Computed values

gas-phase dissociation CoCp(CO)(N2) → CoCp(N2) + CO by r2SCAN-D4//ωB97X-D3(BJ) (remark: not checked against measurements; a ground state's spin is unsure) => bond strength (BDE, 0 K) 1.78 eV
the gas-phase dissociation HfCl(NMe2)2 → HfCl(NMe2) + NMe2 by PBE0-D3(BJ)//ωB97X-D3(BJ) (remark: not checked against measurements; the spin-orbit correction may lower a closed shell slightly too much) => bond strength (BDE, 0 K) 3.96 eV
reaction Mo(CO)3(PH3)(g) → Mo(CO)3(g) + PH3(g) by B2GP-PLYP-D3(BJ)//ωB97X-D3(BJ) (remark: not checked against measurements) => bond strength (BDE, 0 K) 1.43 eV
gas-phase dissociation SeMe(SH) → Se(SH) + CH3 by CCSD(T)//ωB97X-D3(BJ) (remark: not checked against measurements) => bond strength (BDE, 0 K) 2.38 eV